DFT results

When Mg3ZnO4 (Pm-3m) is calculated with DFT-PBE, the ΔE relative to R-3m is -3.18 meV per atom.